Relaxed structures from a DFT study of CH3 adsorbed on Al/Sc-terminated Al3Sc(111) precovered with 5.2 I per nm²

They can include metastable forms and reference structures, such as a clean host or a free molecule. Learned potentials proposed many of the starting structures, and made any amorphous part.

A slab (Al48CH3I6Sc16), relaxed in rev-vdW-DF2 with the first 32 atoms held:
74
Lattice="11.5808 0 0 -5.7904 10.0292 0 0 0 22.5" pbc="T T F"
Sc 0 0 6
Al 2.895 0 6
Sc 5.79 0 6
Al 8.686 0 6
Al -1.448 2.507 6
Al 1.448 2.507 6
Al 4.343 2.507 6
Al 7.238 2.507 6
Sc -2.895 5.015 6
Al 0 5.015 6
Sc 2.895 5.015 6
Al 5.79 5.015 6
Al -4.343 7.522 6
Al -1.448 7.522 6
Al 1.448 7.522 6
Al 4.343 7.522 6
Al 1.448 0.836 8.364
Al 4.343 0.836 8.364
Al 7.238 0.836 8.364
Al 10.133 0.836 8.364
Sc 0 3.343 8.364
Al 2.895 3.343 8.364
Sc 5.79 3.343 8.364
Al 8.686 3.343 8.364
Al -1.448 5.85 8.364
Al 1.448 5.85 8.364
Al 4.343 5.85 8.364
Al 7.238 5.85 8.364
Sc -2.895 8.358 8.364
Al 0 8.358 8.364
Sc 2.895 8.358 8.364
Al 5.79 8.358 8.364
Al 5.779 1.69 10.722
Al -1.48 4.195 10.695
Al 7.253 4.188 10.711
Al 2.887 6.684 10.731
Al -4.392 9.194 10.691
Al -1.438 9.18 10.67
Al 1.433 9.194 10.704
Sc 2.899 1.648 10.769
Al 0.017 1.683 10.76
Sc 8.68 1.679 10.765
Al 1.464 4.178 10.779
Al 4.314 4.186 10.768
Al -2.901 6.728 10.811
Sc 0.004 6.666 10.777
Sc 5.777 6.672 10.802
Al 4.317 9.197 10.808
Sc 5.755 0.012 13.041
Al -1.411 2.576 13.017
Al -2.896 9.857 12.954
Al 7.174 2.51 13.099
Al 4.332 2.556 13.13
Al -0.022 4.916 13.083
Al 5.811 4.902 13.107
Al -1.397 7.57 13.145
Al 1.47 7.636 13.143
Al 4.261 7.578 13.112
Al 8.578 0.02 13.174
Sc 0.011 0.057 13.184
Al 1.471 2.498 13.242
Sc -2.9 5.029 13.155
Sc 2.901 5.051 13.247
Al -4.383 7.601 13.155
C 1.095 1.614 15.071
H 0.98 0.534 15.29
I 8.627 3.103 15.499
I -2.877 6.896 15.53
I 4.842 0.953 15.598
H 2.051 1.867 15.561
H 0.294 2.145 15.609
I 4.808 5.329 15.602
I 1.033 5.618 15.567
I 4.138 9.365 15.586

A slab (Al48CH3I6Sc16), relaxed in rev-vdW-DF2 with the first 32 atoms held:
74
Lattice="11.5808 0 0 -5.7904 10.0292 0 0 0 22.5" pbc="T T F"
Sc 0 0 6
Al 2.895 0 6
Sc 5.79 0 6
Al 8.686 0 6
Al -1.448 2.507 6
Al 1.448 2.507 6
Al 4.343 2.507 6
Al 7.238 2.507 6
Sc -2.895 5.015 6
Al 0 5.015 6
Sc 2.895 5.015 6
Al 5.79 5.015 6
Al -4.343 7.522 6
Al -1.448 7.522 6
Al 1.448 7.522 6
Al 4.343 7.522 6
Al 1.448 0.836 8.364
Al 4.343 0.836 8.364
Al 7.238 0.836 8.364
Al 10.133 0.836 8.364
Sc 0 3.343 8.364
Al 2.895 3.343 8.364
Sc 5.79 3.343 8.364
Al 8.686 3.343 8.364
Al -1.448 5.85 8.364
Al 1.448 5.85 8.364
Al 4.343 5.85 8.364
Al 7.238 5.85 8.364
Sc -2.895 8.358 8.364
Al 0 8.358 8.364
Sc 2.895 8.358 8.364
Al 5.79 8.358 8.364
Al 5.77 1.673 10.728
Sc 8.653 1.7 10.722
Al -1.469 4.201 10.722
Al 1.439 4.19 10.711
Al 4.342 4.201 10.724
Al 2.895 6.687 10.679
Sc 5.773 6.712 10.735
Al -4.347 9.203 10.718
Al -1.439 9.22 10.715
Al 4.363 9.235 10.735
Al 0.006 1.704 10.803
Sc 2.883 1.691 10.834
Al 7.215 4.217 10.781
Al -2.892 6.691 10.769
Sc 0.002 6.696 10.816
Al 1.465 9.207 10.808
Al -1.452 2.519 13.028
Al 7.143 2.565 13.047
Al 0.021 4.884 13.045
Al -2.874 9.91 13.039
Al 8.772 0.02 13.099
Sc 2.875 5.031 13.109
Al 5.768 5.021 13.114
Al -4.316 7.519 13.094
Al 1.531 7.54 13.132
Al 4.269 7.548 13.07
Al -1.486 7.596 13.135
Sc 0.041 0.036 13.196
Sc 5.799 0.031 13.184
Al 4.367 2.613 13.19
Al 1.431 2.5 13.307
Sc -2.878 5.027 13.259
C 0.719 1.691 15.085
H -0.205 1.084 15.215
I 8.331 3.071 15.518
I 5.781 8.132 15.509
I 1.653 9.104 15.515
I 4.374 1.208 15.581
H 0.45 2.652 15.559
I -1.653 6.5 15.608
H 1.505 1.229 15.698
I 2.517 5.105 15.844

A slab (Al48CH3I6Sc16), relaxed in rev-vdW-DF2 with the first 32 atoms held:
74
Lattice="11.5808 0 0 -5.7904 10.0292 0 0 0 22.5" pbc="T T F"
Sc 0 0 6
Al 2.895 0 6
Sc 5.79 0 6
Al 8.686 0 6
Al -1.448 2.507 6
Al 1.448 2.507 6
Al 4.343 2.507 6
Al 7.238 2.507 6
Sc -2.895 5.015 6
Al 0 5.015 6
Sc 2.895 5.015 6
Al 5.79 5.015 6
Al -4.343 7.522 6
Al -1.448 7.522 6
Al 1.448 7.522 6
Al 4.343 7.522 6
Al 1.448 0.836 8.364
Al 4.343 0.836 8.364
Al 7.238 0.836 8.364
Al 10.133 0.836 8.364
Sc 0 3.343 8.364
Al 2.895 3.343 8.364
Sc 5.79 3.343 8.364
Al 8.686 3.343 8.364
Al -1.448 5.85 8.364
Al 1.448 5.85 8.364
Al 4.343 5.85 8.364
Al 7.238 5.85 8.364
Sc -2.895 8.358 8.364
Al 0 8.358 8.364
Sc 2.895 8.358 8.364
Al 5.79 8.358 8.364
Sc 2.89 1.63 10.742
Al -0.009 1.661 10.722
Al -1.459 4.173 10.709
Al 4.288 4.177 10.721
Al 7.245 4.177 10.672
Al -2.903 6.708 10.741
Al 2.905 6.684 10.732
Al -1.419 9.191 10.71
Al 1.425 9.199 10.712
Al 5.784 1.716 10.813
Sc 8.682 1.661 10.779
Al 1.418 4.171 10.792
Sc 0.005 6.673 10.819
Sc 5.792 6.659 10.768
Al -4.373 9.186 10.756
Al 4.358 9.198 10.766
Al 1.412 2.517 13.02
Al 5.771 4.875 13.01
Al 1.531 7.611 13.049
Al -1.422 2.64 13.113
Al 4.254 2.578 13.129
Sc 8.657 5.039 13.052
Al -1.487 7.538 13.119
Al -2.883 9.913 13.078
Al 2.868 9.969 13.097
Sc -0.008 0.049 13.24
Sc 5.78 0.034 13.152
Al 7.269 2.587 13.157
Sc 2.82 5.032 13.195
Al -4.376 7.585 13.162
Al 4.353 7.581 13.152
Al -0.038 5.018 13.326
C 0.974 4.695 15.109
H 1.988 4.252 15.227
I 1.875 0.674 15.54
I 5.794 1.942 15.521
H 0.311 3.916 15.525
I 0.005 8.222 15.516
I 9.694 0.548 15.575
I -3.499 6.152 15.615
I 4.204 6.166 15.563
H 0.931 5.571 15.77

A slab (Al48I6Sc16), relaxed in rev-vdW-DF2 with the first 32 atoms held:
70
Lattice="11.5808 0 0 -5.7904 10.0292 0 0 0 22.5" pbc="T T F"
Sc 0 0 6
Al 2.895 0 6
Sc 5.79 0 6
Al 8.686 0 6
Al -1.448 2.507 6
Al 1.448 2.507 6
Al 4.343 2.507 6
Al 7.238 2.507 6
Sc -2.895 5.015 6
Al 0 5.015 6
Sc 2.895 5.015 6
Al 5.79 5.015 6
Al -4.343 7.522 6
Al -1.448 7.522 6
Al 1.448 7.522 6
Al 4.343 7.522 6
Al 1.448 0.836 8.364
Al 4.343 0.836 8.364
Al 7.238 0.836 8.364
Al 10.133 0.836 8.364
Sc 0 3.343 8.364
Al 2.895 3.343 8.364
Sc 5.79 3.343 8.364
Al 8.686 3.343 8.364
Al -1.448 5.85 8.364
Al 1.448 5.85 8.364
Al 4.343 5.85 8.364
Al 7.238 5.85 8.364
Sc -2.895 8.358 8.364
Al 0 8.358 8.364
Sc 2.895 8.358 8.364
Al 5.79 8.358 8.364
Al 0 1.667 10.716
Al 5.792 1.669 10.716
Al -1.47 4.181 10.73
Al 4.365 4.2 10.714
Al 2.89 6.67 10.671
Sc 5.778 6.719 10.745
Al -4.334 9.197 10.708
Al -1.44 9.219 10.724
Al 4.328 9.199 10.704
Sc 2.905 1.693 10.807
Sc 8.686 1.691 10.773
Al 1.408 4.151 10.769
Al 7.216 4.199 10.805
Al -2.895 6.668 10.775
Sc -0.006 6.69 10.825
Al 1.46 9.199 10.804
Sc 5.787 9.974 13.035
Al 7.163 2.534 13.091
Al 4.428 2.607 13.139
Al -0.026 4.907 13.068
Sc 2.888 5.001 13.05
Al -4.315 7.498 13.105
Al 1.531 7.515 13.136
Al 4.245 7.496 13.105
Al -1.525 7.605 13.133
Al -2.946 9.972 13.145
Al 2.96 10.02 13.113
Sc 5.786 0.023 13.163
Al 1.391 2.401 13.201
Al -1.339 2.461 13.184
Al 5.762 5.036 13.188
Sc -2.883 5.007 13.267
I 4.131 1.003 15.531
I 5.769 8.397 15.506
I 1.578 9.068 15.53
I 8.423 3.048 15.551
I 1.724 4.279 15.562
I -1.78 6.58 15.63
